Simulation summary

With HSEsol, we obtain for the (100) facet of AcZnAsO [#129] (thickness t = 6.2 Å) (remark: doubtful: it includes the strain energy of another functional's geometry) a surface energy γ of 1.0 J m⁻².